DFT results

Formula, System, Functional, Remark, C_Q(¹¹⁵In) [MHz], Asymmetry parameter of the nuclear quadrupole interaction
amorphous InGaZnO4 of low density (5.53 g/cm³), "In atom (with a share of the trapped electrons; neighbours O at 2.02, 2.21 and 2.32 Å; nearest metal Zn at 2.43 Å; 2.98 Å from the defect) at an O vacancy holding one H (charge -1; as H on metal; the missing O was bonded to 3 In and 1 Ga; nearest metals Ga at 1.9 Å, In at 2.6 Å, In at 2.7 Å, In at 3.1 Å and Ga at 3.2 Å)", r²SCAN, "such values missed their lab check, which had only other elements; a learned potential made the glass; metals trap two of the electrons, and in HSE06 such forms are almost never as stable as charge +1; includes a lasting rearrangement of the glass", -567, 0.17